Computed values

formula  space group  system  method  remark  result
CsGaCl3  Fm-3m  -  r2SCAN  -  cell volume per atom 29.0 Å³/atom
monoclinic BeCdHgS3 (beryllium cadmium mercury sulfide)  Cm, no. 8  -  PBEsol  -  cell volume per atom 20.8 Å³/atom
tetragonal Rb3AlF6 (rubidium aluminum fluoride)  I4/mmm, no. 139  -  HSE06  -  cell volume per atom 18.7 Å³/atom
cubic Li2ScRuO6 (lithium scandium ruthenium oxide)  Fm-3m, no. 225  -  LDA  -  ΔHf -1.99 eV atom⁻¹
trigonal SnVS2Se2  P-3m1, no. 164  -  vdW-DF-cx  -  total magnetic moment per atom 0.17 μ_B/atom
orthorhombic TaMo3 intermetallic  Immm, no. 71  -  r2SCAN  -  a-axis lattice constant 3.188 Å; b-axis length 4.508 Å; c lattice constant 9.017 Å; ρ_calc 12.01 g cm⁻³; average distance from each atom to its closest neighbor 2.740 Å; shortest Ta–X distance (X in the first shell) 2.761 Å
trigonal ZrSi3CGe3  P3m1, no. 156  -  GFN1-xTB (tight binding)  without LO-TO splitting  maximum zone-center phonon frequency (no LO-TO splitting) 847 cm-1
rhombohedral TiSnPtSe6 (titanium tin platinum selenide)  R3, no. 146  -  HSE06+D3(BJ)  -  computed energy gap 0.78 eV
rhombohedral BeCd6S7 (beryllium cadmium sulfide)  R3m, no. 160  -  PET-OMat-S (machine-learned potential)  -  compression modulus 55 GPa
CoIrNiSi6  P3m1  -  MACE-MPA-0 (machine-learned potential)  without LO-TO splitting  maximum zone-center phonon frequency (no LO-TO splitting) 360 cm-1
tetragonal NbMo2O6 (niobium molybdenum oxide)  P42/mnm, no. 136  biaxially strained by -3% in the (100) plane  PBEsol  -  cell volume per atom 10.9 Å³/atom
ScNiLiAl  F-43m  -  BLYP  -  cell volume per atom 15.2 Å³/atom
hexagonal V2Ba3O3S4  P63, no. 173  -  r2SCAN+rVV10  -  total magnetic moment per atom 0.17 μ_B/atom
monoclinic Al4GaBP6  Cm, no. 8  -  MACE-MPA-0 (machine-learned potential)  -  cell volume per atom 19.4 Å³/atom
trigonal SnHf4S3Se7  P3m1, no. 156  uniaxial strain ∥ [1-100]: -1.6%  HSE06+D3  -  computed smallest direct gap 1.762 eV; strain energy per atom 2.528 meV atom⁻¹; uniaxial stress σ (positive in tension) -1.969 GPa
orthorhombic AtBr2Cl  Cmc21, no. 36  -  HSE06+D3  doubtful: it relaxed to a cell whose proportions differ from the given one's by over 8%  electron effective mass m* 0.89 m_e
tetragonal CrNi5 intermetallic  P4/mmm, no. 123  -  PBEsol  -  density of electronic states g(E) within roughly 0.2 eV on either side of the Fermi level 1.555 states/eV per atom; spin polarisation of the electronic states near the Fermi level -47.38 %; maximum spin magnetic moment on a single atom 0.599 μ_B
WTiTa2O8  Cm  -  PET-OMat-S (machine-learned potential)  -  compression modulus 158 GPa
orthorhombic Pt2GeSn  Fdd2, no. 43  -  r2SCAN  -  ΔHf -0.51 eV atom⁻¹
tetragonal ScBaTe2F  P4/mmm, no. 123  -  HSE06  doubtful: it includes the strain energy of another functional's geometry  ΔHf -2.35 eV atom⁻¹
monoclinic Nb2Y2CSi2  C2/m, no. 12  -  r2SCAN  -  cell volume per atom 18.8 Å³/atom
tetragonal V2KS2O  P4/mmm, no. 123  biaxially strained by -0.8% in the (001) plane  HSE03  -  total magnetic moment per atom 0.00 μ_B/atom
β-MnB  -  -  PBEsol+DMFT  -  largest lasting magnetic moment of any d shell in the paramagnetic regime 1.246 μ_B; highest instantaneous on-site magnetic moment of the d electrons 2.241 μ_B; quasiparticle mass enhancement 2.973
orthorhombic MnGeO2  Cmc21, no. 36  biaxially strained by +1% in the (010) plane  HSE06  -  computed energy gap 2.41 eV
alpha-PbO  -  sheared by +6.75% between the [100] and [001] axes  HSE06  -  electron effective mass m* 0.33 m_e
monoclinic C20H14N2S6  P21/c, no. 14  -  PET-MAD-S 1.6+D3(BJ) (machine-learned potential)  -  lowest zone-center optical phonon frequency (negative if imaginary) 26.90 cm-1
VW3S7Te  P3m1  -  HSE06+D3(BJ)  -  ΔHf -0.90 eV atom⁻¹
rhombohedral MgCd2Hg2S5 (magnesium cadmium mercury sulfide)  R3m, no. 160  pressurized to 6 GPa  PBEsol  -  electron effective mass m* 0.08 m_e
AuAlS2  P42/m  -  r2SCAN  -  cell volume per atom 26.8 Å³/atom
rhombohedral Fe5Co2Pt intermetallic  R3m, no. 160  +4.5% biaxial (0001) strain at constant perpendicular cell length  HSE06  -  density of electronic states g(E) within roughly 0.2 eV on either side of the Fermi level 0.292 states/eV per atom; spin polarisation of the electronic states near the Fermi level -14.00 %; maximum spin magnetic moment on a single atom 3.422 μ_B; strain energy per atom 58.47 meV atom⁻¹; mean biaxial stress (tension positive) 14.82 GPa
C6H11F6N2P  P21/c  -  r2SCAN+rVV10  doubtful  harmonic average of the effective mass of holes over crystal directions 6.744 m_e
monoclinic AgSbS16F6  C2/c, no. 15  -  r2SCAN+D3(BJ)  -  lowest zone-center optical phonon frequency (negative if imaginary) 24.21 cm-1